Simulation summary

According to r²SCAN, Dy12Mn5C15 in P-62m has a nearest neighbours (C–C) of 1.34 Å, a nearest neighbours (Mn–C) of 1.77 Å and a nearest neighbours (Dy–C) of 2.35 Å. At the r²SCAN level, AmSF in P4/nmm shows a nearest neighbours (Am–F) of 2.52 Å and a nearest neighbours (Am–S) of 2.89 Å. According to r²SCAN, CaRhIrSi2 in I-4m2 has a nearest neighbours (Ir–Si) of 2.38 Å, a nearest neighbours (Rh–Si) of 2.38 Å and a nearest neighbours (Ca–Si) of 3.15 Å. At the r²SCAN level, Cu3Zn7 in C2/m shows a nearest neighbours (Cu–Zn) of 2.60 Å and a nearest neighbours (Zn–Zn) of 2.62 Å. At the r²SCAN level, NdCo3P2 in Pmmn shows a nearest neighbours (Co–P) of 2.15 Å and a nearest neighbours (Nd–P) of 2.86 Å. According to r²SCAN, BaCu4As2 in Cmmm has a nearest neighbours (Cu–As) of 2.40 Å and a nearest neighbours (Ba–As) of 3.44 Å. At the r2SCAN+U level, CuCo2O4 in Cm shows a nearest neighbours (Co–O) of 1.90 Å and a nearest neighbours (Cu–O) of 1.90 Å. At the r²SCAN level, Sc4PtAl3 in P4/mmm shows a nearest neighbours (Sc–Pt) of 2.84 Å and a nearest neighbours (Sc–Al) of 2.92 Å. According to r²SCAN, MoCrFe in Imma has a nearest neighbours (Cr–Cr) of 2.34 Å, a nearest neighbours (Fe–Fe) of 2.36 Å and a nearest neighbours (Mo–Fe) of 2.76 Å. According to r2SCAN+rVV10, C4H9Cl2N3Pt in C2/c has a nearest neighbours (N–H) of 1.02 Å, a nearest neighbours (C–H) of 1.09 Å, a nearest neighbours (C–N) of 1.29 Å, a nearest neighbours (Pt–N) of 1.96 Å, a nearest neighbours (H–Cl) of 2.21 Å and a nearest neighbours (Pt–Cl) of 2.33 Å. According to r²SCAN, Y7SiSe5 in Cmcm has a nearest neighbours (Y–Se) of 2.79 Å and a nearest neighbours (Y–Si) of 2.88 Å. At the r²SCAN level, VMnRuPt in Pmmm shows a nearest neighbours (Mn–Pt) of 2.62 Å and a nearest neighbours (V–Ru) of 2.62 Å.